First-principles data

We ran DFT (r2SCAN) on Se for Si in the film (site 14, with 5 Ti and 2 Si as neighbours) at a contact of amorphous Ti0.50Si0.50 on Si, wide sample 6 and found that its dopant-induced volume change is 2.86 Å³, its energy change remaining after removal of the dopant is -0.00020 eV and its absolute value of the volume change that persists after the dopant is removed is 0.035 Å³. When B_Si at the a-Ti$_{0.50}$Si$_{0.50}$/Si contact (plane 4, site 1, 4 Si neighbours, sample 1) is calculated with DFT (r2SCAN), the dopant-induced volume change is -12.5 Å³, the energy change remaining after removal of the dopant is 0.00048 eV and the absolute value of the volume change that persists after the dopant is removed is 0.0080 Å³. We ran DFT (r2SCAN) on phosphorus substituted for silicon at site 5 (next to 1 Ti and 4 Si) in atomic layer 1 of wide sample 6 of an amorphous Ti$_{0.50}$Si$_{0.50}$ contact on silicon and found that its dopant-induced volume change is -4.04 Å³, its energy change remaining after removal of the dopant is 0.0010 eV and its absolute value of the volume change that persists after the dopant is removed is 0.037 Å³. We ran DFT (r2SCAN) on the In-for-Si substitution in layer 2 of a-Ti$_{0.33}$(Si,Ge)0.67/Si$_{0.5}$Ge$_{0.5}$ interface sample 4 (site 1, NN: 1 Ge + 3 Si) and found that its dopant-induced volume change is 8.11 Å³, its energy change remaining after removal of the dopant is 0.00065 eV and its absolute value of the volume change that persists after the dopant is removed is 0.16 Å³. We ran DFT (r2SCAN) on substitutional Sb on Si site 3 (2 Ti and 3 Si neighbors) in layer 2 of the a-Ti$_{0.50}$Si$_{0.50}$/Si interface (sample 23) and found that its dopant-induced volume change is 9.30 Å³, its energy change remaining after removal of the dopant is 0.00070 eV and its absolute value of the volume change that persists after the dopant is removed is 0.076 Å³. We ran DFT (r2SCAN) on In for Si in plane 4 (site 1, with 4 Si as neighbours) at a contact of amorphous Ti0.50Si0.50 on Si, sample 11 and found that its dopant-induced volume change is 7.23 Å³, its energy change remaining after removal of the dopant is 0.00054 eV and its absolute value of the volume change that persists after the dopant is removed is 0.19 Å³. When the B-doped a-Ti$_{0.33}$(Si,Ge)0.67/Si$_{0.5}$Ge$_{0.5}$ contact (sample 1, dopant on Ge site 3 in plane 2, with 1 Ge and 3 Si neighbors) is calculated with DFT (r2SCAN), the dopant-induced volume change is -13.0 Å³, the energy change remaining after removal of the dopant is 0.0012 eV and the absolute value of the volume change that persists after the dopant is removed is 0.10 Å³. We ran DFT (r2SCAN) on the S-for-Si substitution in layer 4 of wide a-Ti$_{0.50}$(Si,Ge)0.50/Si$_{0.5}$Ge$_{0.5}$ interface sample 3 (site 3, NN: 2 Ge + 2 Si) and found that its dopant-induced volume change is 2.56 Å³, its energy change remaining after removal of the dopant is 0.0011 eV and its absolute value of the volume change that persists after the dopant is removed is 0.27 Å³. When the Se-for-Si substitution in layer 5 of a-Ti$_{0.33}$(Si,Ge)0.67/Si$_{0.5}$Ge$_{0.5}$ interface sample 4 (site 1, NN: 1 Ge + 3 Si) is calculated with DFT (r2SCAN), the dopant-induced volume change is 8.41 Å³, the energy change remaining after removal of the dopant is 0.0011 eV and the absolute value of the volume change that persists after the dopant is removed is 0.24 Å³. When As_Ge in the amorphous layer of the a-Ti$_{0.50}$(Si,Ge)0.50/Si$_{0.5}$Ge$_{0.5}$ contact (sample 11, site 3, neighbors: 1 Ti + 3 Ge) is calculated with DFT (r2SCAN), the dopant-induced volume change is 4.18 Å³, the energy change remaining after removal of the dopant is 0.12 eV and the absolute value of the volume change that persists after the dopant is removed is 2.6 Å³. When Ga_Si at the a-Ti$_{0.50}$Si$_{0.50}$/Si contact (plane 5, site 2, 4 Si neighbours, sample 1) is calculated with DFT (r2SCAN), the dopant-induced volume change is -0.0319 Å³, the energy change remaining after removal of the dopant is 0.00036 eV and the absolute value of the volume change that persists after the dopant is removed is 0.074 Å³. When arsenic substituted for silicon at site 4 (next to 3 Ti and 3 Si) in atomic layer 1 of wide sample 1 of an amorphous Ti$_{0.50}$Si$_{0.50}$ contact on silicon is calculated with DFT (r2SCAN), the dopant-induced volume change is 4.11 Å³, the energy change remaining after removal of the dopant is -0.00030 eV and the absolute value of the volume change that persists after the dopant is removed is 0.12 Å³.